Co5Cu (P2/m) / MEAM (force field) (remark: without LO-TO splitting) / ω_max(Γ) 255 cm-1
Ag2 In2 Sn3 (I4/mmm, no. 139) / PET-OMat-S (machine-learned potential) (remark: without LO-TO splitting) / ω_max(Γ) 102 cm-1
Ag1 Cl6 Fr1 K1 Lu1 (F-43m, no. 216) / PET-MAD-S 1.6 (machine-learned potential) (remark: without LO-TO splitting) / ω_max(Γ) 294 cm-1
Ca1 Ga3 Li1 (I-4m2, no. 119) / DFT-HSE06 (remark: without LO-TO splitting) / ω_max(Γ) 374 cm-1
C3H12GaN (R3m, no. 160) / PET-MAD-S 1.6+D3(BJ) (machine-learned potential) (remark: without LO-TO splitting) / ω_max(Γ) 3107 cm-1
Mg1 Mn2 Pb1 Te4 (R3m, no. 160) / MACE-MPA-0 (machine-learned potential) (remark: not the ground state; without LO-TO splitting) / ω_max(Γ) 228 cm-1
Sn5S3Te2 (Immm) / DFT (LDA) (remark: without LO-TO splitting) / ω_max(Γ) 206 cm-1
monoclinic HfO2 (P21/c) / DFT-PBEsol (remark: without LO-TO splitting) / ω_max(Γ) 768 cm-1 [measured: highest zone-centre phonon 774 cm⁻¹ (monoclinic, highest Raman-active mode, Raman spectroscopy)]
Co2 Pt1 W1 (P4/mmm, no. 123) / DFT-PBEsol (remark: without LO-TO splitting) / ω_max(Γ) 231 cm-1
Co3 Ni4 Pd1 (Pmm2, no. 25) / PET-OMat-S (machine-learned potential) (remark: without LO-TO splitting) / ω_max(Γ) 260 cm-1
Hf1 In4 Ir5 (P4/mmm, no. 123) / PET-OMat-S (machine-learned potential) (remark: without LO-TO splitting) / ω_max(Γ) 185 cm-1
Ag2 Cd1 O4 Si1 (I-4, no. 82) / MACE-MPA-0 (machine-learned potential) (remark: without LO-TO splitting) / ω_max(Γ) 793 cm-1